Simulation summary

| formula | system | functional | remark | ionisation energy [eV] |
|---|---|---|---|---|
| ReNbS2Te2 | ultrathin sheet | PW91 | doubtful | 4.39 |
| InSbSeTe2 | ultrathin sheet | WC | doubtful | 5.46 |
| GaN | ultrathin sheet | HSE06 | - | 6.09 |
| PbSe | ultrathin sheet | PBEsol | - | 4.42 |
| PtPI | ultrathin sheet, +1% equibiaxial in-plane strain | PBE | doubtful | 4.46 |
| MnBiSbTe4 | ultrathin sheet | PBEsol | - | 4.46 |
| CrPSe4 | ultrathin sheet | HSE06 | - | 5.97 |
| CaAl2S4 | ultrathin sheet | SCAN | - | 5.61 |